Computed values

compound & method & remark & result \\
\hline
P42/mnm TiO2(100) on R-3m SrNiF6(11-20) & r²SCAN+rVV10 with HSE06 band edges & - & VBO (TiO$_2$ relative to SrNiF$_6$) 2.68 eV; CBO (TiO$_2$ relative to SrNiF$_6$) 2.22 eV \\
P-3m1 La2O3(0001) on P4/nmm LaOF(101) & r²SCAN+rVV10 with HSE06 band edges & - & VBO (La$_2$O$_3$ relative to LaOF) 0.0195 eV; CBO (La$_2$O$_3$ relative to LaOF) -1.10 eV \\
GaN(10$\bar{1}$0) (P6$_3$mc)/TbVO$_4$(110) (I4$_1$/amd) interface & r²SCAN+rVV10 with HSE06 band edges & 4f levels left out & VBO (GaN relative to TbVO$_4$) 1.41 eV; CBO (GaN relative to TbVO$_4$) 0.158 eV \\
InF$_3$(01$\bar{1}$2) (R$\bar{3}$c)/Ta$_3$N$_5$(001) (Cmcm) interface, coincidence cell 2 & r²SCAN+rVV10 with HSE06 band edges & - & VBO (InF$_3$ relative to Ta$_3$N$_5$) -5.58 eV; CBO (InF$_3$ relative to Ta$_3$N$_5$) -1.38 eV \\
La$_2$O$_3$(0001) (P$\bar{3}$m1)/CeO$_2$(111) (Fm$\bar{3}$m) interface & r²SCAN+rVV10 with HSE06 band edges & - & VBO (La$_2$O$_3$ relative to CeO$_2$) -0.245 eV; CBO (La$_2$O$_3$ relative to CeO$_2$) 1.55 eV \\
CuGaS$_2$(110) (I$\bar{4}$2d)/Cu$_2$SiS$_3$(010) (Cc) interface & r²SCAN+rVV10 with HSE06 band edges & - & VBO (CuGaS$_2$ relative to Cu$_2$SiS$_3$) -0.394 eV; CBO (CuGaS$_2$ relative to Cu$_2$SiS$_3$) -0.717 eV \\
CdS(110) (F$\bar{4}$3m)/AlAs(110) (F$\bar{4}$3m) interface & r²SCAN+rVV10 with HSE06 band edges & - & VBO (CdS relative to AlAs) -1.03 eV; CBO (CdS relative to AlAs) -0.902 eV \\
Fm-3m MgS(100) on I41/a SrWO4(001) & r²SCAN+rVV10 with HSE06 band edges & - & VBO (MgS relative to SrWO$_4$) 2.69 eV; CBO (MgS relative to SrWO$_4$) 0.571 eV \\
P-3m1 MgCl2(0001) on Cmc21 HfGeTe4(010) & r²SCAN+rVV10 with HSE06 band edges & - & VBO (MgCl$_2$ relative to HfGeTe$_4$) -4.29 eV; CBO (MgCl$_2$ relative to HfGeTe$_4$) 2.06 eV \\
ZnTe(110) (F$\bar{4}$3m)/PbZrO$_3$(100) (Pbam) interface, coincidence cell 2 & r²SCAN+rVV10 with HSE06 band edges & - & VBO (ZnTe relative to PbZrO$_3$) 0.936 eV; CBO (ZnTe relative to PbZrO$_3$) -0.563 eV \\
SrF$_2$(111) (Fm$\bar{3}$m)/PbSb$_2$O$_6$(11$\bar{2}$0) (P$\bar{3}$1m) interface & r²SCAN+rVV10 with HSE06 band edges & - & VBO (SrF$_2$ relative to PbSb$_2$O$_6$) -3.26 eV; CBO (SrF$_2$ relative to PbSb$_2$O$_6$) 2.59 eV \\
Li$_2$Te(110) (Fm$\bar{3}$m)/YPtSb(110) (F$\bar{4}$3m) interface & r²SCAN+rVV10 with HSE06 band edges & - & VBO (Li$_2$Te relative to YPtSb) -2.12 eV; CBO (Li$_2$Te relative to YPtSb) 0.154 eV \\